Calculated properties

1. antiparallel bilayer of PtS2 with its upper layer shifted 1/6 of the cell's long diagonal from AbC CbA stacking, sites lettered from the bottom, anions in capitals, AbC AcB is at 1/3: r²SCAN+rVV10 (remark: not checked against measurements) energy measured from that of the AbC AcB stacking sequence 65.92 meV per unit cell, interlayer spacing d (between the facing atomic planes) 3.419 Å, potential step (top vacuum minus bottom vacuum) 13.6 mV
2. 2L HfSe2 (antiparallel, AbC CbA), at +2% biaxial strain, sites lettered from the bottom, anions in capitals: rev-vdW-DF2 (remark: not checked against measurements; sensitive to the choice of valence shells) energy measured from that of the AbC AcB stacking sequence 68.45 meV per unit cell, interlayer spacing d (between the facing atomic planes) 3.639 Å
3. 2L ZrSe2 (antiparallel, AbC CbA), sites lettered from the bottom, anions in capitals: optB86b-vdW (remark: not checked against measurements; sensitive to the choice of valence shells) energy measured from that of the AbC AcB stacking sequence 69.27 meV per unit cell, interlayer spacing d (between the facing atomic planes) 3.566 Å
4. intermediate structure of antiparallel bilayer HfS2 halfway between its AbC-AcB and AbC-BaC states, sites lettered from the bottom, anions in capitals: r²SCAN+rVV10 (remark: not checked against measurements) energy measured from that of the AbC AcB stacking sequence 11.79 meV per unit cell, interlayer spacing d (between the facing atomic planes) 3.176 Å